Computed values

* Sc7PBr12 (R-3): r2SCAN+rVV10 shortest Sc–P distance 2.45 angstrom, shortest Sc–Br distance 2.69 angstrom